Simulation summary

* Zn<sub>3</sub>AgZr<sub>4</sub> [P4/mmm]: BLYP (remark: doubtful: it includes the strain energy of another functional's geometry) formation energy from the elements -0.21 eV/atom